Within r2SCAN+U, Dy₂Mo₂O₇ (space group No. 88) is found to have an effective density of states at the valence band edge at 300 K of 1.7e+20 per cm³, an energy separation to the next valence band of the same spin of 0.05 eV and an energy spacing ΔE between the α- and β-spin valence-band tops of 1.97 eV.
Within r2SCAN+rVV10, BrH₂Nd (space group No. 166) is found to have a conduction-band effective mass parallel to the ab plane of 0.71 m₀ and an electron mass parallel to the c-axis of 1.3 m₀.